Computed values

r2SCAN run on Pd7Ge [Fm-3m, no. 225] finished: formation energy = -0.18 eV atom⁻¹
r2SCAN+rVV10 run on RuPd3P5 [Pc] finished: formation energy = -0.50 eV atom⁻¹
r2SCAN run on Ti3Ni3As [P1, no. 1], no spin finished: formation energy = -0.55 eV atom⁻¹
r2SCAN run on Sc4AlN5 [P3m1, no. 156] finished: formation energy = -2.03 eV atom⁻¹
r2SCAN run on Y2Mg3C3 [P2_1/m, no. 11], no spin finished: formation energy = -0.18 eV atom⁻¹
r2SCAN run on BaCaSn2Sb4 [P2_1/m, no. 11] finished: formation energy = -0.59 eV atom⁻¹
r2SCAN run on TmSc3O6 [Pnma, no. 62] finished: formation energy = -3.81 eV atom⁻¹
r2SCAN+rVV10 run on Co2Al2S5 [P-3m1, no. 164] finished: formation energy = -0.83 eV atom⁻¹
r2SCAN run on SnTaO3 [C2] finished: formation energy = -2.36 eV atom⁻¹
r2SCAN+rVV10 run on Ta3SiBi2 [P-1], no spin finished: formation energy = -0.27 eV atom⁻¹
r2SCAN run on MgAg2 [Cmcm, no. 63], no spin finished: formation energy = -0.15 eV atom⁻¹
r2SCAN run on NiAl3O6 [R3, no. 146] finished: formation energy = -2.71 eV atom⁻¹
r2SCAN run on Sr4HfZrO8 [Cmmm, no. 65] finished: formation energy = -3.41 eV atom⁻¹
r2SCAN run on Zn3Ge3N4 [P2_1, no. 4] finished: formation energy = -0.18 eV atom⁻¹
r2SCAN run on LiMnPo2 [Pnnm, no. 58] finished: formation energy = -0.52 eV atom⁻¹
r2SCAN run on Sr2YAlO5 [Ima2] finished: formation energy = -3.35 eV atom⁻¹
r2SCAN run on CoNi6 [P-6m2, no. 187] finished: formation energy = 0.22 eV atom⁻¹
r2SCAN run on Hf2VN4 [P-1, no. 2], no spin finished: formation energy = -1.52 eV atom⁻¹
r2SCAN run on MnZn2As2 [Ima2, no. 46] finished: formation energy = -0.29 eV atom⁻¹
r2SCAN run on V6C5 [P-1, no. 2], no spin finished: formation energy = -0.62 eV atom⁻¹
r2SCAN run on Ca5VP4 [P3m1, no. 156] finished: formation energy = -1.04 eV atom⁻¹
r2SCAN+rVV10 run on NaVSe2 [R-3m, no. 166] finished: formation energy = -1.15 eV atom⁻¹
r2SCAN+rVV10 run on niobium trisulfide [P2_1/m, no. 11] finished: formation energy = -0.92 eV atom⁻¹
r2SCAN run on ScHf2N [P21/m] finished: formation energy = -1.05 eV atom⁻¹